First-principles data

crystal; symmetry; functional; G [GPa]; E-modulus [GPa]
CaNi₂Ge₂; I4/mmm; GGA-PBEsol; 43; 113
TcNi₆Ga; P4/mmm; r²SCAN; 97; 255
TaMn3Pd12; P4/mmm; r²SCAN; 71; 187
NbTcBe4; F-43m; r²SCAN; 152; 363
beta-HgCrO₄; -; r²SCAN; 7; 21
ZrTaSi; I4/mmm; r²SCAN; 74; 192
beta-HfMo2O8; C2/c; r²SCAN; 48; 126
MnGaSn; I4/mmm; r²SCAN; 38; 96
CsIn5S8; C2/m; r2SCAN+rVV10; 17; 45
Tb4GeSi3; Pmm2; r²SCAN; 67; 162
ZrSiTe; P4/nmm; r2SCAN+rVV10; 43; 102
LuZrN₂; R3̄m; r²SCAN; 169; 407
YTaGe; P4/nmm; r²SCAN; 62; 158
BaLuCuFeO₅; P4mm; r²SCAN; 65; 165
CaMnC; P4₂/nnm; r²SCAN; 45; 112
Hf₂TiO₆; Pbcn; r2SCAN+rVV10; 63; 164
half-Heusler ZrPtSn; -; r²SCAN; 70; 182
Fe2Sc2Te5; Cmc21; r²SCAN; 28; 72
Sn₂Sb₂Te₅; P3̄m1; r2SCAN+rVV10; 24; 58
PdSe; P4₂/m; r2SCAN+rVV10; 24; 66
YTi₄N₆; Cmcm; r²SCAN; 159.2; 391
MnPdGe; P6̄2m; r²SCAN; 36; 99
ScNbGaC; P6₃mc; r²SCAN; 102; 246
BaLa₂PdO₅; P4/mbm; r2SCAN+rVV10; 54; 143
Y₂HfN₂; Immm; r²SCAN; 80; 199
IrCuAl₂; Cmme; r²SCAN; 106; 270
ScTiSb; I4/mmm; r2SCAN+rVV10; 54; 137
Sc₃Co₃Al; Cmcm; r²SCAN; 39; 104
BaAu₂Bi₂; P2₁/m; r²SCAN; 18; 48
HgZn₂Te₃; Cc; r2SCAN+rVV10; 21; 54
CaSiO₃; C2/c; r²SCAN; 44; 111
TlPd₂Te₃; P3̄m1; r²SCAN; 14; 35